First-principles data

[MACE-MPA-0 (machine-learned potential)] tetragonal TiCaO3, uniaxially strained by +1.5% along [110] (remark: without LO-TO splitting): highest-frequency Γ mode without LO–TO splitting = 813 cm^-1
[SevenNet-l3i5 (machine-learned potential)] MgLaNi2Ga2 (P-3m1) (remark: without LO-TO splitting): highest-frequency Γ mode without LO–TO splitting = 291 cm^-1
[hybrid DFT (HSE06)] Au2MoNb2 (I4/mmm) (remark: without LO-TO splitting): highest-frequency Γ mode without LO–TO splitting = 260 cm^-1
[rVV10] W3ReSe7Te (P3m1) (remark: without LO-TO splitting): highest-frequency Γ mode without LO–TO splitting = 288 cm^-1
[PET-OMat-S (machine-learned potential)] Pt2ZrGe3 (I4/mmm) (remark: without LO-TO splitting): highest-frequency Γ mode without LO–TO splitting = 297 cm^-1
[DFT (PBEsol)] CoRbS2 (R-3m) (remark: without LO-TO splitting): highest-frequency Γ mode without LO–TO splitting = 344 cm^-1
[MACE-MPA-0 (machine-learned potential)] TlMg7 (P-6m2) (remark: without LO-TO splitting): highest-frequency Γ mode without LO–TO splitting = 219 cm^-1
[DFT (PBEsol)] Fe5BGe2 (I4/mcm) (remark: without LO-TO splitting): highest-frequency Γ mode without LO–TO splitting = 501 cm^-1
[DFT (PBEsol)] Ta3CoAu2Zn6 (Cmmm) (remark: not the ground state; without LO-TO splitting): highest-frequency Γ mode without LO–TO splitting = 211 cm^-1
[MACE-MPA-0 (machine-learned potential)] Ni4PdCo2Ru (Pmmm) (remark: without LO-TO splitting): highest-frequency Γ mode without LO–TO splitting = 225 cm^-1
[MACE-MPA-0 (machine-learned potential)] TaHf2TiO8 (C222) (remark: not the ground state; without LO-TO splitting): highest-frequency Γ mode without LO–TO splitting = 713 cm^-1
[DFT (PBEsol)] Hg6STe5 (P3m1) (remark: without LO-TO splitting): highest-frequency Γ mode without LO–TO splitting = 239 cm^-1